Simulation summary

[DFT (r2SCAN)] Tl6AsPO8 (space group P3, trigonal): theoretical density = 7.298 g/cm^3, average nearest-neighbor distance = 1.959 Å, lattice parameter a = 8.638 Å, lattice parameter c = 5.142 Å, average distance from P to its 4 nearest neighbors = 1.550 Å
[DFT (r2SCAN)] K2Zn2STe2 (space group C2/m): theoretical density = 3.955 g/cm^3, average nearest-neighbor distance = 2.637 Å, lattice parameter a = 13.78 Å, b-axis lattice constant = 4.332 Å, lattice parameter c = 8.199 Å, lattice angle β of the conventional cell = 121.6 degrees
[DFT (r2SCAN)] Ag2ZnSiSe2S2 (space group Pc, monoclinic): theoretical density = 4.923 g/cm^3, average nearest-neighbor distance = 2.296 Å, lattice parameter a = 6.600 Å, b-axis lattice constant = 7.203 Å, lattice parameter c = 10.01 Å, lattice angle β of the conventional cell = 131.1 degrees
[DFT (r2SCAN)] B2Al3N3P2 (space group R3m): theoretical density = 3.010 g/cm^3, average nearest-neighbor distance = 1.834 Å, lattice parameter a = 3.138 Å, lattice parameter c = 40.08 Å, B-site bond distance averaged over the first neighbor shell = 1.803 Å
[DFT (r2SCAN)] Sr2MgSbAs (space group Cmc21): theoretical density = 4.163 g/cm^3, average nearest-neighbor distance = 2.904 Å, lattice parameter a = 4.563 Å, b-axis lattice constant = 17.12 Å, lattice parameter c = 8.093 Å, average distance from Sb to its 2 nearest neighbors = 2.987 Å
[DFT (PBEsol)] GaIn2Sb3 (space group P3m1): theoretical density = 5.637 g/cm^3, average nearest-neighbor distance = 2.735 Å, lattice parameter a = 4.516 Å, lattice parameter c = 11.08 Å, mean In-site bond distance (CN = 4) = 2.799 Å
[DFT (r2SCAN)] TaZnRhAl (space group F-43m, cubic): theoretical density = 10.45 g/cm^3, average nearest-neighbor distance = 2.688 Å, lattice parameter a = 6.208 Å, mean Zn-site bond distance (CN = 12) = 2.827 Å
[DFT (r2SCAN)] Zr4PdAg3 (space group P4/mmm): theoretical density = 8.555 g/cm^3, average nearest-neighbor distance = 2.979 Å, lattice parameter a = 3.031 Å, lattice parameter c = 16.80 Å, Zr-site bond distance averaged over the first neighbor shell = 3.105 Å
[DFT (r2SCAN)] CdIn3Ga8 (space group P-4m2, tetragonal): theoretical density = 6.737 g/cm^3, average nearest-neighbor distance = 2.895 Å, lattice parameter a = 5.483 Å, lattice parameter c = 8.319 Å, average distance from In to its 16 nearest neighbors = 3.336 Å, average distance from Cd to its 16 nearest neighbors = 3.314 Å
[DFT (r2SCAN)] SrTiBr6 (space group R-3m, rhombohedral): theoretical density = 3.103 g/cm^3, average nearest-neighbor distance = 2.591 Å, lattice parameter a = 12.34 Å, lattice parameter c = 7.490 Å, Br-site bond distance averaged over the first neighbor shell = 2.522 Å
[hybrid DFT (HSE06)] Cd5ZnSe3STe2 (space group Cm, monoclinic): theoretical density = 5.423 g/cm^3, average nearest-neighbor distance = 2.595 Å, lattice parameter a = 16.11 Å, b-axis lattice constant = 4.361 Å, lattice parameter c = 10.40 Å, lattice angle β of the conventional cell = 105.3 degrees
[r²SCAN+D3(BJ)] BiSbTe2Br2 (space group Pm, monoclinic): theoretical density = 5.883 g/cm^3, average nearest-neighbor distance = 2.972 Å, average distance from Sb to its 6 nearest neighbors = 3.037 Å, average distance from Bi to its 6 nearest neighbors = 3.038 Å
[DFT (r2SCAN)] NbIr3 (space group Pm-3m), +0.75% biaxial strain in the (001) plane: theoretical density = 18.59 g/cm^3, average nearest-neighbor distance = 2.760 Å, minimum first-shell coordination distance d_min of Ir = 2.760 Å, largest Ir–ligand distance in the first coordination shell = 2.778 Å, strain component in the direction normal to (001) = -0.590 %; vs measured: unstrained NbIr3 (L12, Pm-3m): density = 18.8 g/cm³
[DFT (r2SCAN)] RbTlSiSe3 (space group P1, triclinic): theoretical density = 4.783 g/cm^3, average nearest-neighbor distance = 2.590 Å, lattice parameter a = 7.121 Å, b-axis lattice constant = 7.271 Å, lattice parameter c = 8.902 Å, average distance from Tl to its 8 nearest neighbors = 3.580 Å
[DFT (r2SCAN)] HfTa2O4 (space group I41/amd): theoretical density = 12.99 g/cm^3, average nearest-neighbor distance = 2.123 Å, lattice parameter a = 6.721 Å, lattice parameter c = 6.844 Å, mean Ta-site bond distance (CN = 6) = 2.222 Å
[DFT (PBEsol)] Li2Ga2SSe3 (space group C2): theoretical density = 3.962 g/cm^3, average nearest-neighbor distance = 2.365 Å, lattice parameter a = 12.02 Å, b-axis lattice constant = 5.809 Å, lattice parameter c = 5.731 Å, lattice angle β of the conventional cell = 117.8 degrees
[DFT (r2SCAN)] MnAlO3 (space group R-3, rhombohedral) (remark: not the ground state): theoretical density = 4.625 g/cm^3, average nearest-neighbor distance = 1.891 Å, lattice parameter a = 4.912 Å, lattice parameter c = 13.39 Å, mean Mn-site bond distance (CN = 6) = 2.028 Å
[DFT (r2SCAN)] In5GaAs6 (space group P3m1, trigonal): theoretical density = 5.488 g/cm^3, average nearest-neighbor distance = 2.596 Å, lattice parameter a = 4.259 Å, lattice parameter c = 21.06 Å, mean As-site bond distance (CN = 4) = 2.617 Å
[DFT (r2SCAN)] Rb2Ca2SbBi (space group P4mm, tetragonal): theoretical density = 3.829 g/cm^3, average nearest-neighbor distance = 3.377 Å, lattice parameter a = 5.424 Å, lattice parameter c = 8.577 Å, Rb-site bond distance averaged over the first neighbor shell = 3.764 Å
[hybrid DFT (HSE06)] potassium dichloroargentate(I) (space group R-3m, rhombohedral): theoretical density = 2.330 g/cm^3, average nearest-neighbor distance = 2.547 Å, lattice parameter a = 4.803 Å, lattice parameter c = 23.31 Å, mean Ag-site bond distance (CN = 2) = 2.337 Å
[DFT (r2SCAN)] InAl3SbAs3 (space group P3m1, trigonal): theoretical density = 4.358 g/cm^3, average nearest-neighbor distance = 2.514 Å, lattice parameter a = 4.166 Å, lattice parameter c = 13.75 Å, mean In-site bond distance (CN = 4) = 2.611 Å
[DFT (r2SCAN)] Ga3AlP3Sb (space group R3m, rhombohedral): theoretical density = 4.190 g/cm^3, average nearest-neighbor distance = 2.391 Å, lattice parameter a = 3.977 Å, lattice parameter c = 39.12 Å, mean P-site bond distance (CN = 4) = 2.400 Å
[DFT (r2SCAN)] Ge3C (space group P3m1, trigonal): theoretical density = 5.117 g/cm^3, average nearest-neighbor distance = 2.167 Å, lattice parameter a = 3.779 Å, lattice parameter c = 12.06 Å, mean C-site bond distance (CN = 4) = 2.158 Å
[DFT (r2SCAN)] Ti2WB6 (space group R-3m): theoretical density = 7.465 g/cm^3, average nearest-neighbor distance = 1.954 Å, lattice parameter a = 5.264 Å, lattice parameter c = 9.579 Å, mean Ti-site bond distance (CN = 12) = 2.371 Å